Simulation summary

Calculations on Sn₆TeSe₂S₃ (C2/m) with r2SCAN+rVV10 yield a density of states at the Fermi energy of 0.032 per eV per atom. With r²SCAN, we obtain for SrPtSn4 (Cmcm) a density of states at the Fermi energy of 0.43 per eV per atom. With r²SCAN, we obtain for Ca₂Cu₅Zn₄ (Fmmm) a density of states at the Fermi energy of 0.41 per eV per atom. With r²SCAN, we obtain for Ni₂RhPd (I4/mmm) a density of states at the Fermi energy of 1.06 per eV per atom. Calculations on La₂RhIr₃Sb₄ (P4̄m2) with r²SCAN yield a density of states at the Fermi energy of 0.56 per eV per atom. Calculations on CaY₄Bi₅ (Immm) with r2SCAN+rVV10 yield a density of states at the Fermi energy of 0.24 per eV per atom. With r²SCAN, we obtain for La5Co2Zn (I4/mcm) a density of states at the Fermi energy of 0.83 per eV per atom. With r²SCAN, we obtain for La₂Pt₄Ge₃Bi (P4̄m2) a density of states at the Fermi energy of 0.56 per eV per atom.